{"compound": "rutile TiO2", "space_group": "P42/mnm", "system": "Pd substituting for Ti, 1 in 8", "method": "DFT-PBEsol", "unit cell dimension a [Å]": 4.593, "c-axis length [Å]": 2.956, "average of the 6 shortest interatomic distances from the doping site [Å]": 1.987, "ΔV/V (per-atom volumes) [%]": 0.380}
{"compound": "Co4Pt3Pd", "space_group": "Cmmm", "system": "Ni substituting for Pt (next to 8 Co, 2 Pd and 2 Pt), 16.7% Ni", "method": "DFT-PBEsol", "unit cell dimension a [Å]": 5.276, "cell parameter along the b axis [Å]": 14.52, "c-axis length [Å]": 2.628, "average of the 12 shortest interatomic distances from the doping site [Å]": 2.564, "ΔV/V (per-atom volumes) [%]": -2.084}
{"compound": "CaZrO3", "space_group": "P3m1", "system": "under +2% of biaxial strain in the (0001) plane (on the ordered crystal's own axes)", "method": "DFT (LDA)", "unit cell dimension a [Å]": 3.596, "c-axis length [Å]": 5.467}
{"compound": "In4Se3S", "space_group": "Cm, #8", "method": "PBE+D3(BJ)", "unit cell dimension a [Å]": 16.67, "cell parameter along the b axis [Å]": 3.999, "c-axis length [Å]": 6.923, "theoretical density [g/cm^3]": 5.290, "average nearest-neighbor distance [Å]": 2.615, "lattice angle β of the conventional cell [deg]": 97.91}
{"compound": "FeMoSi2", "space_group": "P21, #4", "method": "DFT-PBEsol", "unit cell dimension a [Å]": 4.661, "cell parameter along the b axis [Å]": 4.633, "c-axis length [Å]": 4.685, "theoretical density [g/cm^3]": 6.829, "average nearest-neighbor distance [Å]": 2.337, "lattice angle β of the conventional cell [deg]": 91.14}
{"compound": "AlFeCo2", "space_group": "P4/mmm, #123", "system": "Mo replacing Fe, 25% Mo-doped", "method": "DFT-PBEsol", "unit cell dimension a [Å]": 4.015, "average of the 8 shortest interatomic distances from the doping site [Å]": 2.483, "ΔV/V (per-atom volumes) [%]": 2.490}
{"compound": "TiSnO4", "space_group": "I-4m2", "system": "Sb substituting for Sn, 1 in 5", "method": "DFT (LDA)", "unit cell dimension a [Å]": 3.833, "c-axis length [Å]": 10.13, "ΔV/V (per-atom volumes) [%]": -0.050}
{"compound": "AlCu", "space_group": "P21/m, #11", "method": "DFT-PBEsol", "unit cell dimension a [Å]": 6.203, "cell parameter along the b axis [Å]": 2.706, "c-axis length [Å]": 6.756}
{"compound": "Sc2InN3", "space_group": "P-3m1", "method": "DFT-PBE", "unit cell dimension a [Å]": 3.250, "c-axis length [Å]": 7.857, "theoretical density [g/cm^3]": 5.703, "average nearest-neighbor distance [Å]": 2.270, "minimum interatomic distance [Å]": 2.251}
{"compound": "Ga2Al2AsSb3", "space_group": "R3m, #160", "system": "Sn replacing Sb (site 3 of 3), 8.33% Sn-doped", "method": "DFT-PBEsol", "unit cell dimension a [Å]": 4.261, "c-axis length [Å]": 41.98, "average of the 4 shortest interatomic distances from the doping site [Å]": 2.621, "ΔV/V (per-atom volumes) [%]": 0.029}
{"compound": "rhombohedral potassium niobium oxide", "space_group": "R3m, #160", "system": "Ta replacing Nb, on 1 of 7 sublattice sites", "method": "DFT-PBE", "unit cell dimension a [Å]": 5.730, "c-axis length [Å]": 7.048, "average of the 3 shortest interatomic distances from the doping site [Å]": 1.921, "ΔV/V (per-atom volumes) [%]": -0.348}
{"compound": "chalcopyrite copper gallium selenide", "space_group": "I-42d, #122", "system": "Zn replacing Ga, on 1 of 8 sublattice sites", "method": "DFT-PBEsol", "unit cell dimension a [Å]": 5.567, "c-axis length [Å]": 11.17, "average of the 4 shortest interatomic distances from the doping site [Å]": 2.431, "ΔV/V (per-atom volumes) [%]": -0.379}
{"compound": "HfTaNbC3", "space_group": "Imm2, #44", "method": "DFT-r2SCAN", "unit cell dimension a [Å]": 3.197, "cell parameter along the b axis [Å]": 4.524, "c-axis length [Å]": 9.592, "theoretical density [g/cm^3]": 11.69, "average nearest-neighbor distance [Å]": 2.248, "minimum interatomic distance [Å]": 2.233}
{"compound": "HfTiGe2Si2", "space_group": "C2, #5", "method": "DFT-PBE", "unit cell dimension a [Å]": 5.052, "cell parameter along the b axis [Å]": 8.654, "c-axis length [Å]": 5.112, "theoretical density [g/cm^3]": 7.303, "average nearest-neighbor distance [Å]": 2.646, "lattice angle β of the conventional cell [deg]": 119.5}
{"compound": "InGa3N2As2", "space_group": "Amm2, #38", "method": "DFT (LDA)", "unit cell dimension a [Å]": 3.698, "cell parameter along the b axis [Å]": 7.073, "c-axis length [Å]": 10.46}
{"compound": "Ni3In2Sb2", "space_group": "C2/m", "method": "DFT-PBE", "unit cell dimension a [Å]": 12.23, "cell parameter along the b axis [Å]": 4.116, "c-axis length [Å]": 5.420, "theoretical density [g/cm^3]": 8.345, "average nearest-neighbor distance [Å]": 2.630, "lattice angle β of the conventional cell [deg]": 108.7}